Within r2SCAN+rVV10, I41md NbAs(101) on I41/amd GdVO4(100) (remark: this method failed a lab check: work of separation) is found to have a work of separation of 1.34 J/m².
calcium bromide (110) with a lutetium niobate (110) overlayer was studied in r2SCAN+rVV10, where its work of separation equals 0.706 J/m², its shortest distance across equals 2.27 Å and its interface dipole equals -1.73 eV.
Within r2SCAN+rVV10, CaZn2P2(10-11) with a Pd4Se(100) overlayer (remark: this method failed a lab check: work of separation) is found to have a work of separation of 2.16 J/m².
AlInAs2(100) [zincblende (110)] with a gadolinium aluminate (001) overlayer, fit 2 was studied in r2SCAN+rVV10, where its work of separation equals 1.28 J/m², its shortest distance across equals 1.76 Å and its interface dipole equals -0.706 eV.